When Sc5In [Cmmm] is calculated with DFT (r2SCAN), the stiffness matrix element C44 is 56.1 GPa, the stiffness matrix element C55 is 55.1 GPa and the stiffness matrix element C66 is 56.5 GPa.